First-principles data

1. CsCl-type CoSi [Pm-3m], -3% biaxial strain in the (001) plane: r²SCAN-L density of states within about 0.2 eV of the Fermi energy 0.451 states/eV per atom, avg. Fermi velocity vF 4.066 10⁵ m/s, electron spin polarization in an energy window around EF -25.49 %, largest atomic spin magnetic moment 0.595 μB, average in-plane stress (tensile positive) -0.236 GPa
2. TaZrSr2O6 [Fm-3m], -1.5% uniaxial deformation along [110]: DFT (LDA) density of states within about 0.2 eV of the Fermi energy 0.189 states/eV per atom
3. Ru, +3.38% shear deformation between [1-100] and [0001]: DFT-r2SCAN density of states within about 0.2 eV of the Fermi energy 0.797 states/eV per atom, avg. Fermi velocity vF 6.605 10⁵ m/s, E_strain 9.730 meV per atom, shearing stress 6.729 GPa
4. SnMo2B [R3m], with the lattice vectors of Mo2SnC: DFT-PBEsol density of states within about 0.2 eV of the Fermi energy 0.646 states/eV per atom, avg. Fermi velocity vF 3.905 10⁵ m/s
5. Cr4BC [I422], +1.6% biaxial (001) strain at constant perpendicular cell length: AM05 density of states within about 0.2 eV of the Fermi energy 0.883 states/eV per atom
6. HfSTe [R-3m], P = 2 GPa: SCAN+rVV10 density of states within about 0.2 eV of the Fermi energy 0.193 states/eV per atom
7. NiCo4 [I4/mmm]: DFT-r2SCAN density of states within about 0.2 eV of the Fermi energy 0.830 states/eV per atom, electron spin polarization in an energy window around EF -67.76 %, largest atomic spin magnetic moment 1.939 μB
8. AlNi2V [P4/mmm], (001) biaxial strain, ε = +2%: DFT-r2SCAN density of states within about 0.2 eV of the Fermi energy 0.914 states/eV per atom, avg. Fermi velocity vF 3.290 10⁵ m/s, E_strain 4.000 meV per atom, average in-plane stress (tensile positive) 3.118 GPa
9. HfTiMo2N2 [Pm], +6.75% shear strain between [001] and [010]: LAK density of states within about 0.2 eV of the Fermi energy 0.429 states/eV per atom
10. NiCo2 [Fd-3m]: DFT (LDA) density of states within about 0.2 eV of the Fermi energy 1.680 states/eV per atom, electron spin polarization in an energy window around EF -68.88 %, largest atomic spin magnetic moment 1.663 μB
11. Ni2Co [C2/m]: PBEsol+SOC density of states within about 0.2 eV of the Fermi energy 1.079 states/eV per atom, largest atomic spin magnetic moment 1.659 μB, maximum absolute m_orb over all atomic sites 0.070 μB
12. CuMo2Ti [P4mm]: LAK density of states within about 0.2 eV of the Fermi energy 0.950 states/eV per atom, avg. Fermi velocity vF 2.377 10⁵ m/s
13. ZnNi8 [I4/mmm], uniaxial ε_[110] = +2%, ε⊥ = 0: DFT-r2SCAN density of states within about 0.2 eV of the Fermi energy 1.160 states/eV per atom, electron spin polarization in an energy window around EF -70.59 %, largest atomic spin magnetic moment 0.627 μB
14. Ti [Cccm]: DFT-HSE06 density of states within about 0.2 eV of the Fermi energy 1.321 states/eV per atom
15. AgPd2Cr [P4/mmm], P = 16 GPa: HSEsol density of states within about 0.2 eV of the Fermi energy 0.406 states/eV per atom, electron spin polarization in an energy window around EF 52.26 %, largest atomic spin magnetic moment 3.673 μB
16. MnRuCl6 [C2/m]: rev-vdW-DF2 density of states within about 0.2 eV of the Fermi energy 0.679 states/eV per atom, electron spin polarization in an energy window around EF -22.83 %, largest atomic spin magnetic moment 3.823 μB
17. Ru2Co2Ni3 [Cmmm], on the lattice of Fe2Co2Ni3: BEEF-vdW density of states within about 0.2 eV of the Fermi energy 1.360 states/eV per atom, electron spin polarization in an energy window around EF -35.11 %, largest atomic spin magnetic moment 1.674 μB
18. Al8Ir [I4/mmm], P = 20 GPa: DFT-HSE06 density of states within about 0.2 eV of the Fermi energy 0.345 states/eV per atom
19. AuCu2Te6 [P-31m]: DFT-PBEsol density of states within about 0.2 eV of the Fermi energy 0.489 states/eV per atom, Hill shear modulus 32.41 GPa, E_Hill 85.26 GPa, C11 121.7 GPa, C12 49.27 GPa, C13 60.15 GPa
20. Nb5CN4 [R-3m], P = 5 GPa: DFT (LDA) density of states within about 0.2 eV of the Fermi energy 0.416 states/eV per atom
21. Ni3Si [Pm-3m], +1.2% shear deformation between [110] and [001]: DFT-HSE06 density of states within about 0.2 eV of the Fermi energy 0.329 states/eV per atom, avg. Fermi velocity vF 1.933 10⁵ m/s, E_strain 0.655 meV per atom, shearing stress 1.673 GPa
22. ordered Ca2IrRhAl0.5Ga0.5 [C2]: DFT-PBEsol density of states within about 0.2 eV of the Fermi energy 0.419 states/eV per atom
23. AlB2-type NbB2 [P6/mmm]: SCAN density of states within about 0.2 eV of the Fermi energy 0.336 states/eV per atom, avg. Fermi velocity vF 8.389 10⁵ m/s
24. SnHf2 [I4/mcm]: OFR2 (remark: doubtful) density of states within about 0.2 eV of the Fermi energy 0.343 states/eV per atom